DFT results

NbFeIrAl (F-43m, No. 216) by DFT-r2SCAN → nearest-neighbour bond length d(Fe–Al) 2.65 Å, nearest-neighbour bond length d(Nb–Fe) 2.65 Å, nearest-neighbour bond length d(Nb–Ir) 2.65 Å
HoFeSi (P4/nmm) by DFT-r2SCAN → electric field gradient (EFG) V_zz at iron nuclei -1.04 ×10²¹ V/m², electric field gradient asymmetry η at the iron nucleus 0.00, electric field gradient (EFG) V_zz at silicon nuclei 0.88 ×10²¹ V/m², electric field gradient asymmetry η at the silicon nucleus 0.00
TiPdGe (P63mc) by DFT-r2SCAN → bulk resistivity times mean free path along the axis where the product is largest 40.6 ×10⁻¹⁶ Ω m²
K2Ce2S5 (Cmce, No. 64) by r²SCAN+rVV10 → nearest-neighbour bond length d(Ce–S) 2.70 Å, nearest-neighbour bond length d(K–S) 3.13 Å
C8H3BrO4Zn (P21/c, No. 14) by r²SCAN+rVV10 → magnitude of e²qQ/h at the Br site 570 MHz, highest-frequency Br NQR line 286 MHz
Pd8InBi2 (Immm, No. 71) by DFT-r2SCAN → DOS at the Fermi level 0.33 per eV per atom
Tl4CdI6 (P4/mnc, No. 128) by r²SCAN + spin-orbit coupling → spin splitting of the valence band 0.00 meV, VB spin-splitting coefficient α 0.00 eV Å, energy separation of the spin-split conduction bands 0.00 meV, conduction-band spin-splitting coefficient α 0.00 eV Å
BaTiRuO6 (P312, No. 149) by DFT-r2SCAN → electron effective mass in the ab plane 3.9 mₑ
Ti3Fe4Ga (P4/mmm, No. 123) by DFT-r2SCAN → relative change in magnetic moment per unit volumetric strain, (dM/M)/(dV/V) 2.52, bulk modulus of elasticity 107 GPa
RbCd2InBr6 (C2/c, No. 15) by r²SCAN+rVV10 → formation energy -1.12 eV atom⁻¹
Cs2NpSnTe4 (P2/m, No. 10) by r²SCAN+rVV10 → average Bader charge of Cs 0.75 e, average Bader charge of Np 1.71 e, average Bader charge of Sn 0.77 e, average Bader charge of Te -1.00 e
Mg2Ir4In2B (I4/mmm) by DFT-r2SCAN → ħω_p 5.44 eV, root-mean-square Fermi velocity 8.36 ×10⁵ m/s, ρλ 14.4 ×10⁻¹⁶ Ω m², lowest plasma frequency ω_p 4.86 eV, largest principal value of ω_p 6.43 eV, best-axis ρλ 10.8 ×10⁻¹⁶ Ω m²